DFT results

Compound; Space group; Case; Method; Mean distance to the closest neighbouring atom [Å]; Ag-site bond length averaged over the 6 nearest neighbours [Å]
AgRhO2; R-3m; on the lattice of NaRhO2; r2SCAN meta-GGA; 2.131; 2.401